Simulation summary

r2SCAN+rVV10 predicts that C20H28N8Na2NiO6 (P-1) has a single-layer total magnetization of 2 μB per formula unit, a monolayer thickness t (top to bottom atomic plane) of 9.14 Å, a center-to-center distance between adjacent layers in the bulk of 7.53 Å and a d_min (interlayer, atom to atom) of 2.23 Å. r2SCAN+rVV10 predicts that MnCr2Se6 (C2/m) has a single-layer total magnetization of 7.66 μB per formula unit, a monolayer thickness t (top to bottom atomic plane) of 3.12 Å, a center-to-center distance between adjacent layers in the bulk of 5.68 Å and a d_min (interlayer, atom to atom) of 3.48 Å. r2SCAN+rVV10 predicts that Ti2VSe6 (C2/m) has a single-layer total magnetization of 1.41 μB per formula unit, a monolayer thickness t (top to bottom atomic plane) of 3.11 Å, a layer strain upon isolation from the bulk of 0.0 %, a center-to-center distance between adjacent layers in the bulk of 6.31 Å and a d_min (interlayer, atom to atom) of 3.79 Å. r2SCAN+rVV10 gives TlPuBr4 (C2/m) a single-layer total magnetization of 5 μB per formula unit, a monolayer thickness t (top to bottom atomic plane) of 3.19 Å, a center-to-center distance between adjacent layers in the bulk of 5.70 Å and a d_min (interlayer, atom to atom) of 3.67 Å. r2SCAN+rVV10 gives C22H18CoN2O10 (P-1) a single-layer total magnetization of 3 μB per formula unit, a monolayer thickness t (top to bottom atomic plane) of 5.07 Å, a center-to-center distance between adjacent layers in the bulk of 3.09 Å and a d_min (interlayer, atom to atom) of 1.54 Å. r2SCAN+rVV10 gives Ag3SbBr8 (R-3m) a single-layer total magnetization of 2 μB per formula unit, a monolayer thickness t (top to bottom atomic plane) of 3.29 Å, a center-to-center distance between adjacent layers in the bulk of 6.12 Å and a d_min (interlayer, atom to atom) of 3.70 Å. r2SCAN+U+rVV10 predicts that FeCl3 (R-3) has a single-layer total magnetization of 5 μB per formula unit, a monolayer thickness t (top to bottom atomic plane) of 2.74 Å, a layer strain upon isolation from the bulk of 0.2 %, a center-to-center distance between adjacent layers in the bulk of 5.78 Å and a d_min (interlayer, atom to atom) of 3.63 Å. r2SCAN+rVV10 predicts that TaV3Se8 (R-3m) has a single-layer total magnetization of 4.1 μB per formula unit, a monolayer thickness t (top to bottom atomic plane) of 3.12 Å, a layer strain upon isolation from the bulk of 0.0 %, a center-to-center distance between adjacent layers in the bulk of 6.31 Å and a d_min (interlayer, atom to atom) of 3.74 Å. r2SCAN+U+rVV10 predicts that CaCr2F12 (P-1) has a single-layer total magnetization of 2 μB per formula unit, a monolayer thickness t (top to bottom atomic plane) of 7.47 Å, a center-to-center distance between adjacent layers in the bulk of 8.29 Å and a d_min (interlayer, atom to atom) of 2.74 Å. r2SCAN+U+rVV10 predicts that NiIBr4 (C2/c) has a single-layer total magnetization of 1 μB per formula unit, a monolayer thickness t (top to bottom atomic plane) of 5.81 Å, a center-to-center distance between adjacent layers in the bulk of 7.80 Å and a d_min (interlayer, atom to atom) of 3.63 Å. r2SCAN+U+rVV10 gives Mn3PdO8 (R-3m) a single-layer total magnetization of 9 μB per formula unit, a monolayer thickness t (top to bottom atomic plane) of 1.94 Å, a layer strain upon isolation from the bulk of -0.3 %, a center-to-center distance between adjacent layers in the bulk of 4.39 Å and a d_min (interlayer, atom to atom) of 2.95 Å. r2SCAN+rVV10 gives UHfSe4 (C2/m) a single-layer total magnetization of 2 μB per formula unit, a monolayer thickness t (top to bottom atomic plane) of 3.11 Å, a layer strain upon isolation from the bulk of 0.0 %, a center-to-center distance between adjacent layers in the bulk of 6.18 Å and a d_min (interlayer, atom to atom) of 3.77 Å. r2SCAN+rVV10 predicts that Pd3VTe8 (C2/m) has a single-layer total magnetization of 1.78 μB per formula unit, a monolayer thickness t (top to bottom atomic plane) of 3.09 Å, a center-to-center distance between adjacent layers in the bulk of 5.40 Å and a d_min (interlayer, atom to atom) of 3.36 Å. r2SCAN+rVV10 gives Cr2TaSe6 (C2/m) a single-layer total magnetization of 5.43 μB per formula unit, a monolayer thickness t (top to bottom atomic plane) of 3.18 Å, a center-to-center distance between adjacent layers in the bulk of 6.18 Å and a d_min (interlayer, atom to atom) of 3.64 Å. r2SCAN+rVV10 predicts that Co2NbTe3 (P21/m) has a single-layer total magnetization of 0.61 μB per formula unit, a monolayer thickness t (top to bottom atomic plane) of 3.82 Å, a center-to-center distance between adjacent layers in the bulk of 6.91 Å and a d_min (interlayer, atom to atom) of 3.88 Å. r2SCAN+rVV10 gives CrPoBr (P3m1) a single-layer total magnetization of 3 μB per formula unit, a monolayer thickness t (top to bottom atomic plane) of 3.14 Å, a layer strain upon isolation from the bulk of -0.2 %, a center-to-center distance between adjacent layers in the bulk of 6.53 Å and a d_min (interlayer, atom to atom) of 4.05 Å.